First-principles data

Compound	Symmetry	observed	Functional	Compression modulus [GPa]
Li13CuZr7N14	P3	-	r2SCAN meta-GGA	147
trigonal Y4Cu2Te3	P-3m1, no. 164	-	r2SCAN meta-GGA	65
tetragonal CsTi2Ir8Sb2	P4/mmm, no. 123	-	r2SCAN meta-GGA	96
wollastonite (calcium metasilicate)	P-1, no. 2	CaSiO3 (perovskite, Pm-3m): bulk modulus 236 GPa (X-ray diffraction compression)	r2SCAN meta-GGA	103